First-principles data

| Compound | Case | Theory | Remark | Wiberg bond order from Ni to Cl | Wiberg bond order from Ni to water |
|---|---|---|---|---|---|
| aqueous [NiCl2(H2O)4]⁺ | octahedral, doublet | ωB97M-V/SMD//B3LYP-D4 with no outer waters | spin-contaminated | 0.22 | 0.17 |